DFT results

crystal; space group; method; result
ScPt₂Zn₂Ga₂ intermetallic; R3̄m; DFT-r2SCAN; "electric field gradient Vzz at Pt 7.70 ×10²¹ V/m²; quadrupole asymmetry parameter for platinum 0.00"
Pd₈AuGe₂ (palladium gold germanide); Immm; DFT-r2SCAN; "electric field gradient Vzz at Au 2.97 ×10²¹ V/m²; quadrupole asymmetry parameter for gold 0.12; Au quadrupolar coupling magnitude 39.3 MHz; position of the highest-frequency peak in the gold NQR spectrum 19.7 MHz"
SrScPt2; R-3m; DFT-r2SCAN; "electric field gradient Vzz at Pt 1.33 ×10²¹ V/m²; quadrupole asymmetry parameter for platinum 0.00"
Ag2HgGeSe4; I-42m; r2SCAN+rVV10; "electric field gradient Vzz at Hg 13.4 ×10²¹ V/m²; quadrupole asymmetry parameter for mercury 0.00; Hg quadrupolar coupling magnitude 125 MHz; position of the highest-frequency peak in the mercury NQR spectrum 62.6 MHz"